Q: What does r2SCAN+rVV10 with HSE06 band edges give for Ni on the Ge site in Ge$_4$SeS$_3$ in P$\bar{1}$ (chemically ordered alloy, 2i position with 3 sulfur neighbours averaging 2.44 Å away, growth most favourable to incorporation there, nickel and germanium chemical potentials of -0.74 and 0 eV with respect to their elemental values) (remark: not checked against measurements)?
A: The formation energy with Fermi level at valence band top (charge 0) is 1.27 eV, the formation energy with Fermi level at valence band top (charge -1) is 1.84 eV, the formation energy with Fermi level at valence band top (charge -2) is 3.09 eV and the formation energy with Fermi level in mid gap is 1.03 eV.

Task: estimate the r2SCAN meta-GGA result for a Zn atom (bonded to 5 O; 2.68 Å from the defect) at an O vacancy (charge +2; the missing O was bonded to 4 Zn; nearest metals Zn at 1.9 Å, Zn at 2.2 Å, Zn at 2.4 Å, Zn at 2.7 Å and Zn at 2.9 Å) in amorphous phase of In-Ga-Zn-O with 1:1:2 cation stoichiometry (remark: not checked against measurements; a learned potential made the glass; without the cell's charged background, about 0.2 eV higher per unit of positive charge; with the core hole its sign may differ).
Answer: initial-state Zn 1s binding-energy shift (relative to its element's mean in the defect-free film) 0.44 eV and initial-state Zn 1s binding-energy shift (relative to the same atom without the defect) 0.08 eV

Q: What does r2SCAN meta-GGA give for a freestanding 1.18 nm (111) film of Mo in Im$\bar{3}$m (13-atomic-layer slab, ordered Cl adsorption on the top side at a coverage of 5.8 × 10¹⁴ atoms/cm²) (remark: this method missed its lab check on elements' work functions)?
A: The work function (mean of the top and bottom faces) is 4.27 eV.

Q: What does TASK on r2SCAN geometries give for MgZnO2 (Pmc21) with Nb on 12.5% of the Zn sites (2.6×10²¹ cm⁻³) (ordered alloy, periodic array of neutral dopants, at the undoped r2SCAN lattice, site symmetry m, no spin-orbit coupling) (remark: not checked against measurements; the host is distorted throughout the cell; another form is close in energy, and other methods may prefer it)?
A: The mean energy of the lowest majority-spin Nb d level in the conduction band (above the valence band edge) is 4.77 eV, the bottom of the lowest majority-spin Nb d level in the conduction band (above the valence band edge) is 4.63 eV, the top of the lowest majority-spin Nb d level in the conduction band (above the valence band edge) is 4.83 eV, the filling of the lowest majority-spin Nb d level in the conduction band is 0.0 % and the share on Nb of the lowest majority-spin Nb d level in the conduction band is 76 %.

Q: What does DD-r2SCAN give for Be on B's site next to Mg on B's site in BN in F-43m (in its lowest form at each charge) (remark: not checked against measurements)?
A: The relaxation volume (charge -1, Fermi level at the valence band top) is 12.4 Å³, the relaxation volume (charge -1, Fermi level at the conduction band bottom) is 11.8 Å³, the slope of the formation energy with tensile biaxial strain in the (001) plane (charge -1, Fermi level at the valence band top, minimum over orientations) is -526 meV/%, the slope of the formation energy with tensile biaxial strain in the (001) plane (charge -1, Fermi level at the valence band top, maximum over orientations) is -445 meV/%, the slope of the formation energy with tensile strain under uniaxial stress along [110] (charge -1, Fermi level at the valence band top, minimum over orientations) is -282 meV/% and the slope of the formation energy with tensile strain under uniaxial stress along [110] (charge -1, Fermi level at the valence band top, maximum over orientations) is -168 meV/%.

Q: What does r2SCAN with a full core hole give for the mean spectrum of 8 random O atoms in amorphous In-Zn oxide (In:Zn = 1:3) (defect-free, quenched sample 6, 1 eV broadening, energy scale calibrated to ZnO's measured peak) (remark: not checked against measurements; a learned potential made the glass)?
A: The peak cross-section of the O K-edge absorption (the only peak) is 0.93 Mb.

Task: estimate the HISS result for B on Ga's site next to a vacancy of As in zinc-blende GaAs in F-43m (net spin 1 μB at charge 0 and 0 μB at charge -1, in a metastable form at charge 0) (remark: the same atoms are lower as another defect; the pair isn't bound at some charges; this method missed its lab check).
Answer: transition level above valence band (0/-1) 1.16 eV and transition level below conduction band (0/-1) 0.55 eV

Q: What does HSE06 hybrid DFT give for a regular Hf atom (as a self-trapping site) near the interface of amorphous HfO2 on amorphous InGaZn4O7 (3.4 Å into the amorphous HfO2 from interface 2, at a site bonded to 6 O) (remark: one site in one model; shallow levels aren't counted)?
A: The stable charge across the gap of amorphous InGaZn4O7 is 0.00 e.

Task: estimate the r2SCAN meta-GGA result for an O atom (bonded to 3 In and 1 Zn; 2.99 Å from the defect) at an O vacancy with one H 2.3 Å away (charge -1; as H on metal; the missing O was bonded to 3 In and 1 Ga; the metals nearest to the vacant site are Ga at 1.8 Å, In at 2.1 Å, In at 2.3 Å, In at 2.7 Å and Zn at 3.0 Å) in amorphous phase of In-Ga-Zn-O with 3:1:2 cation stoichiometry (remark: such values missed their lab check; a learned potential made the glass; the structure isn't a minimum in HSE06; it may ionize in a larger cell; metals trap two of the electrons, and in HSE06 such forms are almost never as stable as charge +1).
Answer: quadrupole coupling C_Q of ¹⁷O -2.49 MHz and field-gradient asymmetry η 0.77

Task: estimate the r2SCAN+rVV10 result for the band of the O-H stretch of weakly hydrogen-bonded OH bonded to Si (mixed with the O-H stretch of weakly hydrogen-bonded OH bonded to La and Si; one mode per cell) at the reacting site after the step La-O-H* + Hf(NMe2)4 → La-O-Hf(NMe2)3* + HNMe2 (earlier: LaCp3 binds at O-H and loses Cp as CpH, then H2O replaces the grafted group's Cp with OH, releasing CpH (twice)) on α-cristobalite SiO2(101) with 4.9 single silanols per nm² (1.6 nm² cell) (remark: other bonds also changed, which the equation doesn't show; the product may have lower forms).
Answer: mean length of the stretching bonds 0.969 Å, Cartesian force constant between the bond's two atoms (along the bond) 46.8 eV/Å², share of the named motion in the band 79 % and hydrogen-bond length from H to O 2.34 Å

Q: What does r2SCAN meta-GGA give for an O atom (bonded to 3 In and 1 Zn; 3.75 Å from the defect) at interstitial H (charge -1; as H on metal; nearest metals Zn at 1.9 Å, In at 1.9 Å, In at 2.1 Å, In at 3.1 Å and In at 3.2 Å) in amorphous In-Ga-Zn oxide (In:Ga:Zn = 3:1:1) (remark: not checked against measurements; a learned potential made the glass; usually not the lowest form at this charge; includes a lasting rearrangement of the glass; without the cell's charged background, about 0.2 eV higher per unit of positive charge; with the core hole its sign may differ)?
A: The initial-state O 1s binding-energy shift (relative to its element's mean in the defect-free film) is 0.02 eV and the initial-state O 1s binding-energy shift (relative to the same atom without the defect) is -0.04 eV.

Q: What does r2SCAN on HSE06 geometries give for the Mg–C complex (Mg$_{\mathrm{Si}}$–C$_{\mathrm{i}}$) in 4H-SiC in P6$_3$mc (4H, Si(k) site, q = +1, S = 1/2, approx. Cs symmetry)?
A: The net spin on all the C atoms is 0.80 electrons, the net spin on all the Mg atoms is 0.02 electrons and the net spin on all the Si atoms is 0.18 electrons.